Simulation summary

Formula  System  Method  Remark  Result
amorphous Ga-Zn oxide (Ga:Zn = 1:1)  O atom (bonded to 2 Ga and 1 Zn; 3.16 Å from the defect) at an O vacancy with one H 2.5 Å away (charge -1; as H on metal; the missing O was bonded to 1 Ga and 2 Zn; the metals nearest to the vacant site are Ga at 1.6 Å, Zn at 1.7 Å, Zn at 2.2 Å, Ga at 2.9 Å and Ga at 3.3 Å)  LAK on r²SCAN geometries  such values missed their lab check; a learned potential made the glass; metals trap two of the electrons  quadrupole coupling C_Q of ¹⁷O 4.62 MHz
In-Ga-O in the amorphous phase (In:Ga at. ratio 1:2)  O atom (bonded to 1 In and 3 Ga; 3.03 Å from the defect) at interstitial H (charge +1; as a hydroxyl; nearest metals Ga at 2.5 Å, In at 2.9 Å, In at 2.9 Å, Ga at 3.0 Å and Ga at 3.2 Å)  HSE06 on r²SCAN geometries  such values missed their lab check; a learned potential made the glass; the structure isn't a minimum in HSE06  quadrupole coupling C_Q of ¹⁷O -1.73 MHz
amorphous In-Ga oxide (In:Ga = 2:1)  O atom (bonded to 3 In and 1 Ga; 2.84 Å from the defect) at an O vacancy holding one H (charge -1; as H on metal; the missing O was bonded to 2 In and 1 Ga; nearest metals Ga at 1.9 Å, In at 2.1 Å, In at 2.3 Å, In at 3.2 Å and Ga at 3.3 Å)  DFT-r2SCAN  such values missed their lab check; a learned potential made the glass; metals trap two of the electrons, and in HSE06 such forms are almost never as stable as charge +1  quadrupole coupling C_Q of ¹⁷O -1.04 MHz; field-gradient asymmetry η 0.76
amorphous In-Zn oxide (In:Zn = 1:5)  O atom (bonded to 4 Zn; 3.18 Å from the defect) at an O vacancy with one H 2.7 Å away (charge -1; as H on metal; the missing O was bonded to 4 Zn; the metals nearest to the vacant site are Zn at 1.6 Å, Zn at 1.7 Å, Zn at 1.7 Å, Zn at 2.8 Å and Zn at 3.1 Å)  LAK on r²SCAN geometries  such values missed their lab check; a learned potential made the glass; metals trap two of the electrons, and in HSE06 such forms are almost never as stable as charge +1  quadrupole coupling C_Q of ¹⁷O 3.11 MHz
amorphous Ga-Zn oxide (Ga:Zn = 2:1)  O atom (bonded to 3 Ga; 3.53 Å from the defect) at interstitial H (charge +1; as a hydroxyl; nearest metals Zn at 2.3 Å, Ga at 2.4 Å, Ga at 2.9 Å, Zn at 3.0 Å and Ga at 3.1 Å)  LAK on r²SCAN geometries  such values missed their lab check; a learned potential made the glass; includes a lasting rearrangement of the glass  quadrupole coupling C_Q of ¹⁷O 6.50 MHz
a-InGaZnO (In:Ga:Zn = 3:2:1)  O atom (bonded to 2 In and 1 Ga at 1.82 to 2.33 Å), defect-free, quenched sample 5  DFT-r2SCAN  such values missed their lab check; a learned potential made the glass  quadrupole coupling C_Q of ¹⁷O 5.39 MHz; field-gradient asymmetry η 0.33
non-crystalline InGaZnO4 formed by cooling at 3 kelvin per picosecond  O atom (bonded to 2 Ga and 1 Zn at 1.84 to 1.93 Å), defect-free, quenched sample 6  HSE06 on r²SCAN geometries  such values missed their lab check; a learned potential made the glass  quadrupole coupling C_Q of ¹⁷O 5.37 MHz
Ga-Zn-O in the amorphous phase (Ga:Zn at. ratio 5:1)  O atom (bonded to 3 Ga; 2.87 Å from the defect) (the higher in coupling of 2 such) at an O vacancy holding one H (charge +1; as H on metal; the missing O was bonded to 3 Ga and 1 Zn; nearest metals Ga at 1.7 Å, Ga at 2.1 Å, Ga at 2.3 Å, Zn at 2.8 Å and Ga at 3.5 Å)  HSE06 on r²SCAN geometries  such values missed their lab check; a learned potential made the glass  quadrupole coupling C_Q of ¹⁷O 6.28 MHz
a-InGaZnO (In:Ga:Zn = 1:4:1)  O atom (bonded to 3 Ga; 3.34 Å from the defect) at interstitial H (charge -1; as H on metal; nearest metals Ga at 1.7 Å, Zn at 1.9 Å, Ga at 2.5 Å, Ga at 2.6 Å and Ga at 3.2 Å)  HSE06 on r²SCAN geometries  such values missed their lab check; a learned potential made the glass; usually not the lowest form at this charge  quadrupole coupling C_Q of ¹⁷O 6.80 MHz
Ga-Zn-O in the amorphous phase (Ga:Zn at. ratio 1:2)  O atom (bonded to 1 Ga and 3 Zn; 3.46 Å from the defect) at interstitial H (charge -1; as a hydroxyl; nearest metals Ga at 2.4 Å, Zn at 2.4 Å, Zn at 2.5 Å, Zn at 2.6 Å and Zn at 2.7 Å)  DFT-r2SCAN  such values missed their lab check; a learned potential made the glass; metals trap two of the electrons, and in HSE06 such forms are almost never as stable as charge +1  quadrupole coupling C_Q of ¹⁷O 1.89 MHz; field-gradient asymmetry η 0.63
In-Ga-O in the amorphous phase (In:Ga at. ratio 3:1)  O atom (bonded to 3 In and 1 Ga at 1.87 to 2.36 Å), defect-free, quenched sample 8  HSE06 on r²SCAN geometries  such values missed their lab check; a learned potential made the glass; the sign means little, as η is near 1  quadrupole coupling C_Q of ¹⁷O 2.10 MHz
amorphous In-Zn oxide (In:Zn = 5:1)  O atom (bonded to 3 In; 2.99 Å from the defect) at interstitial H (charge -1; as a hydroxyl; nearest metals In at 2.7 Å, In at 2.7 Å, In at 2.9 Å, In at 3.3 Å and In at 3.3 Å)  DFT-r2SCAN  such values missed their lab check; a learned potential made the glass; metals trap two of the electrons, and in HSE06 such forms are almost never as stable as charge +1; includes a lasting rearrangement of the glass  quadrupole coupling C_Q of ¹⁷O 3.55 MHz; field-gradient asymmetry η 0.47
amorphous Ga-Zn oxide (Ga:Zn = 1:5)  O atom (bonded to 1 Ga and 2 Zn; to 1 Ga and 3 Zn without the defect; 3.67 Å from the defect) at interstitial H (charge +1; as a hydroxyl; nearest metals Zn at 2.4 Å, Zn at 2.4 Å, Zn at 2.5 Å, Zn at 2.6 Å and Zn at 2.8 Å)  LAK on r²SCAN geometries  such values missed their lab check; a learned potential made the glass; includes a lasting rearrangement of the glass; the sign means little, as η is near 1  quadrupole coupling C_Q of ¹⁷O -3.82 MHz
a-InGaZnO (In:Ga:Zn = 2:3:1)  O atom (bonded to 2 In and 1 Ga; 3.62 Å from the defect) at interstitial H (charge +1; as a hydroxyl; nearest metals Ga at 2.3 Å, Ga at 2.6 Å, In at 2.6 Å, In at 3.0 Å and Ga at 3.0 Å)  LAK on r²SCAN geometries  such values missed their lab check; a learned potential made the glass  quadrupole coupling C_Q of ¹⁷O 4.55 MHz
In-Ga-O in the amorphous phase (In:Ga at. ratio 1:5)  O atom (bonded to 2 In and 1 Ga at 1.80 to 2.18 Å), defect-free, quenched sample 8  HSE06 on r²SCAN geometries  such values missed their lab check; a learned potential made the glass  quadrupole coupling C_Q of ¹⁷O 3.97 MHz
amorphous In-Ga-Zn oxide (In:Ga:Zn = 1:3:2)  O atom (bonded to 2 In and 2 Ga; 2.42 Å from the defect) at an O vacancy (charge +2; the missing O was bonded to 1 In, 2 Ga and 1 Zn; nearest metals In at 2.1 Å, Zn at 2.3 Å, Ga at 2.4 Å, Ga at 2.4 Å and In at 2.8 Å)  HSE06 on r²SCAN geometries  such values missed their lab check; a learned potential made the glass  quadrupole coupling C_Q of ¹⁷O -2.91 MHz
amorphous In-Zn oxide (In:Zn = 2:1)  O atom (bonded to 1 In and 3 Zn; 2.84 Å from the defect) at interstitial H (charge +1; as a hydroxyl; nearest metals Zn at 2.4 Å, In at 2.6 Å, In at 2.7 Å, In at 2.7 Å and Zn at 3.0 Å)  LAK on r²SCAN geometries  such values missed their lab check; a learned potential made the glass; includes a lasting rearrangement of the glass  quadrupole coupling C_Q of ¹⁷O 4.50 MHz
a-InGaZnO (In:Ga:Zn = 1:2:1)  O atom (bonded to 1 In, 2 Ga and 1 Zn; 4.00 Å from the defect) at interstitial H (charge -1; as a hydroxyl; nearest metals Zn at 2.3 Å, Ga at 2.6 Å, In at 2.7 Å, In at 2.7 Å and In at 2.8 Å)  LAK on r²SCAN geometries  such values missed their lab check; a learned potential made the glass; metals trap two of the electrons, and in HSE06 such forms are almost never as stable as charge +1; includes a lasting rearrangement of the glass  quadrupole coupling C_Q of ¹⁷O -2.39 MHz
a-InGaZnO (In:Ga:Zn = 3:1:1)  O atom (bonded to 1 In, 1 Ga and 1 Zn; 2.36 Å from the defect) at interstitial H (charge -1; as a hydroxyl; nearest metals Ga at 2.5 Å, In at 2.6 Å, In at 2.7 Å, Zn at 2.8 Å and In at 2.8 Å)  DFT-r2SCAN  such values missed their lab check; a learned potential made the glass; it may ionize in a larger cell; metals trap two of the electrons, and in HSE06 such forms are almost never as stable as charge +1  quadrupole coupling C_Q of ¹⁷O 5.38 MHz; field-gradient asymmetry η 0.52
a-InGaZnO (In:Ga:Zn = 1:1:2)  O atom (bonded to 4 Zn; 3.57 Å from the defect) at an O vacancy with one H 4.3 Å away (charge -1; as H on metal; the missing O was bonded to 2 In and 2 Zn; the metals nearest to the vacant site are In at 1.7 Å, Zn at 1.9 Å, Zn at 2.0 Å, Zn at 2.6 Å and Zn at 3.3 Å)  DFT-r2SCAN  such values missed their lab check; a learned potential made the glass; it may ionize in a larger cell; metals trap two of the electrons, and in HSE06 such forms are almost never as stable as charge +1; includes a lasting rearrangement of the glass  quadrupole coupling C_Q of ¹⁷O 3.59 MHz; field-gradient asymmetry η 0.39
a-InGaZnO (In:Ga:Zn = 5:1:6)  O atom (bonded to 3 In and 1 Zn; 2.89 Å from the defect) at interstitial H (charge -1; as H on metal; nearest metals In at 1.9 Å, In at 2.1 Å, Zn at 2.7 Å, Zn at 2.9 Å and In at 3.1 Å)  LAK on r²SCAN geometries  such values missed their lab check; a learned potential made the glass; usually not the lowest form at this charge  quadrupole coupling C_Q of ¹⁷O 1.82 MHz
In-Zn-O in the amorphous phase (In:Zn at. ratio 1:3)  O atom (bonded to 1 In and 3 Zn; 2.94 Å from the defect) at an O vacancy holding two H (charge +2; as one H on metal and a hydroxyl; the missing O was bonded to 4 Zn; nearest metals Zn at 1.9 Å, Zn at 1.9 Å, Zn at 2.1 Å, Zn at 3.2 Å and Zn at 3.4 Å)  DFT-r2SCAN  such values missed their lab check; a learned potential made the glass  quadrupole coupling C_Q of ¹⁷O 3.08 MHz; field-gradient asymmetry η 0.30
amorphous form of In2O3  O atom (bonded to 4 In; 3.38 Å from the defect) at an O vacancy holding two H (charge +2; as one H on metal and a hydroxyl; the missing O was bonded to 4 In; nearest metals In at 2.1 Å, In at 2.1 Å, In at 2.4 Å, In at 2.6 Å and In at 3.5 Å)  LAK on r²SCAN geometries  such values missed their lab check; a learned potential made the glass  quadrupole coupling C_Q of ¹⁷O -2.21 MHz
amorphous In-Ga-Zn oxide (In:Ga:Zn = 10:1:1)  O atom (bonded to 3 In and 1 Ga at 1.95 to 2.20 Å), defect-free, quenched sample 6  HSE06 on r²SCAN geometries  such values missed their lab check; a learned potential made the glass  quadrupole coupling C_Q of ¹⁷O 3.56 MHz